First-principles data

crystal & symmetry & case & theory & remark & theoretical band gap [eV] \\
\hline
ordered In0.75Ga0.25Te0.5Se0.5 & F222, No. 22 & -1.5% (010) biaxial strain & PBEsol & doubtful: the gap is so narrow that the bands may be crossed or inverted & 0.03 \\
Al4P2AsSb & P-42m & -3.6% uniaxial strain along [110] & r2SCAN & - & 0.54 \\
Sc3InGa2N6 & C2, No. 5 & - & PBEsol & - & 1.55 \\
zinc aluminate spinel & - & +1.2% (001) biaxial strain & HSE06@PBE & - & 5.89 \\